Simulation summary

Al3CuTi [I4mm] / HSE06 / isotropic shear modulus μ (Hill approximation): 47.98 GPa / polycrystalline Young's modulus (Hill): 125.7 GPa / elastic modulus C11: 160.5 GPa / elastic modulus C12: 76.48 GPa / elastic modulus C13: 99.60 GPa / elastic modulus C33: 121.5 GPa
Ag2Se2Sr [P-3m1] / vdW-DF-C09 / volume: 24 Å³ per atom
BaTe3 [Cmcm] / r2SCAN / incompressibility: 16 GPa
BaCu2Al3 [P6/mmm] / PBEsol / elastic modulus C33: 144.1 GPa / elastic modulus C44: 57.05 GPa / ħω_p (directional average): 4.813 eV / in-plane Drude plasma frequency: 4.569 eV / c-axis Drude plasma frequency: 5.266 eV / ρ_0λ averaged over transport directions: 14.89 10⁻¹⁶ Ω m²